DFT results

phonons at Γ and the response to a field (r²SCAN+rVV10) gives Ba$_2$ZnAs$_2$ in Ibam, #72 a low-frequency dielectric constant used as input to AMSET of 19.8 and an effective polar optical phonon energy ħω_po of 21 meV.
phonons at Γ and the response to a field (r²SCAN) gives K2MoO4 in C2/m a low-frequency dielectric constant used as input to AMSET of 7.2 and an effective polar optical phonon energy ħω_po of 29 meV.
phonons at Γ and the response to a field (r²SCAN) gives ZnIn$_2$GeN$_4$ in Pc, #7 (temperature: 600, bands: hse06, carriers: holes, doping: 19) a low-frequency dielectric constant used as input to AMSET of 11.9 and an effective polar optical phonon energy ħω_po of 73 meV.
phonons at Γ and the response to a field (r²SCAN) predicts that monoclinic Ga$_2$O$_3$ has a low-frequency dielectric constant used as input to AMSET of 10.9 and an effective polar optical phonon energy ħω_po of 71 meV.
phonons at Γ and the response to a field (r²SCAN) gives Ag2GaAlSe4 in I-4 a low-frequency dielectric constant used as input to AMSET of 9.4 and an effective polar optical phonon energy ħω_po of 27 meV.
phonons at Γ and the response to a field (r²SCAN) predicts that Cu$_2$Ga$_2$TeSe$_3$ in C2, #5 (temperature: 900, bands: hse06, carriers: holes, doping: 19) has a low-frequency dielectric constant used as input to AMSET of 12.6 and an effective polar optical phonon energy ħω_po of 28 meV.
phonons at Γ and the response to a field (r²SCAN+rVV10) predicts that RbAuS3 in C2/c has a low-frequency dielectric constant used as input to AMSET of 8.4 and an effective polar optical phonon energy ħω_po of 8 meV.
phonons at Γ and the response to a field (r²SCAN) predicts that Cd$_2$GeSiP$_4$ in I$\bar{4}$, #82 has a low-frequency dielectric constant used as input to AMSET of 12.7 and an effective polar optical phonon energy ħω_po of 38 meV.